Simulation summary

r²SCAN+rVV10 run on an antiparallel bilayer of MgCl2 on HfS2 with its upper layer shifted 5/12 of the cell's long diagonal from AbC CbA stacking, sites lettered from the bottom, anions in capitals, strained to a common lattice, AbC AcB is at 1/3 (remark: not checked against measurements) finished: E − E(AbC AcB) = 7.21 meV per unit cell, interlayer distance between facing atomic planes = 3.166 angstrom, electrostatic potential offset between vacuum plateaus (top minus bottom) = 78.5 mV
optB86b-vdW on r²SCAN geometries run on ruthenium monoaluminide (RuAl) (Pm-3m), dissolved Cd, chemical potentials bounded by the elemental phases or spontaneous vacancy formation, competing compounds not considered (remark: the same calculation in r2SCAN missed its lab check; this route is in doubt) finished: Q (V_Ru mechanism, equilibrium, Ru-rich, from the most stable site) = 3.81 eV, activation energy for Al-vacancy-mediated diffusion at equilibrium under Ru-rich conditions, referenced to the most stable site = 5.91 eV, activation energy for Ru-vacancy-mediated diffusion at equilibrium under Al-rich conditions, referenced to the most stable site = 2.55 eV, Q (V_Al mechanism, equilibrium, Al-rich, from the most stable site) = 9.68 eV
G0W0@ωB97X-D3(BJ)//ωB97X-D3(BJ) run on gaseous Fe(CO)4(NCMe), name: (acetonitrile)tetracarbonyliron (remark: not checked against measurements) finished: EB of occupied level 1 (numbered from the HOMO, degenerate levels grouped) = 7.2 eV, EB of occupied level 2 (numbered from the HOMO, degenerate levels grouped) = 8.4 eV, EB of occupied level 3 (numbered from the HOMO, degenerate levels grouped) = 13.4 eV, EB of occupied level 4 (numbered from the HOMO, degenerate levels grouped) = 14.1 eV, EB of occupied level 5 (numbered from the HOMO, degenerate levels grouped) = 14.5 eV, EB of occupied level 6 (numbered from the HOMO, degenerate levels grouped) = 15.0 eV
rev-vdW-DF2 run on C2H2 on (131)-oriented C54 TiSi2 with a mixed Si/Ti terminating layer (crystal axes chosen so that a < b < c) (remark: this method missed its lab check) finished: ΔE_ads (negative for stable adsorption) = -2.89 eV, formation energy w.r.t. CH4(g) + H2(g) = 1.61 eV
RPBE//rev-vdW-DF2 run on the reaction ScBr* + H* → Sc* + HBr* on Sc/Si-terminated ScSi(010) (axes c < a < b) (remark: this method puts whole depositions too far uphill) finished: reaction energy with each species adsorbed separately = 3.12 eV
r²SCAN+rVV10 run on unsupported 6-cation-layer HfO2 (010) slab cleaved from the centrosymmetric orthorhombic Pbcn phase, reference cell for hkl: 4.9 × 5.7 × 5.2 Å, adsorbate loading per face: 2 H2O per 25 Å² (remark: not checked against measurements; it may have no barrier to the lower form; sensitive to the arrangement of H; only metastable) finished: d_1,2 (cation layers numbered from the higher-E_vac surface) = 2.890 angstrom, d_2,3 (cation layers numbered from the higher-E_vac surface) = 2.865 angstrom, d_3,4 (cation layers numbered from the higher-E_vac surface) = 2.861 angstrom, d_4,5 (cation layers numbered from the higher-E_vac surface) = 2.865 angstrom, d_5,6 (cation layers numbered from the higher-E_vac surface) = 2.889 angstrom
HSE06 (relaxed in HSE06) run on interstitial H in amorphous In-Ga-O with an In/Ga atomic ratio of 1/2, structure 2, 180 atoms per cell (remark: a learned potential made the glass; the activation energy is too high, to judge by measurements) finished: minimax barrier for long-range diffusion starting at the lowest-energy site, charge state +1 = 1.19 eV
PBEsol on HSE06 geometries run on w-aluminium nitride, platinum substitutional on aluminum, charge -1, spin 1, about Cs symmetry, nucleus: Al with 4 N at 1.89 to 1.90 Å, 4.95 Å from the atom with the most spin finished: e²qQ/h of ²⁷Al = 1.33 MHz, ∫(ρ↑ − ρ↓) dV over the atom's Voronoi cell = 0.008 electrons